Simulation summary

crystal; system; theory; remark; core-level Hf 4f7/2 binding-energy shift (relative to the substrate's own line) [eV]
hydroxylated monoclinic HfO2(-111) surface (2.3 terminal OH/nm², 2.3 bridging OH/nm²); "surface Hf atom (bonded to 6 O, and to O of the adsorbate; 1.6 Å below the adsorbate-free surface's top heavy atom) beside the adsorbed product of the step Ru(chd)(CO)3 → Ru(chd)(CO)2* + CO (chd = 1,3-cyclohexadiene), surface coverage 0.76 nm⁻²"; HSE06 ΔSCF on r2SCAN+rVV10 geometries; "its lab check passed, but had no case like this; the product may have lower forms; less sure for a transition metal in a compound"; 0.36